At the DFT-PBEsol level, hexagonal MnCoGe in P6_3/mmc, #194 (remark: doubtful) shows a magnetocrystalline anisotropy (positive for an easy axis) of -0.023 meV/atom. According to DFT-PBEsol, tetragonal MnPtNi6 in P4/mmm, #123 (m/n superlattice, m = 2, n = 2) (remark: doubtful) has a magnetocrystalline anisotropy (positive for an easy axis) of -0.040 meV/atom and a magnetocrystalline anisotropy per volume (positive for an easy axis) of -0.570 MJ/m³.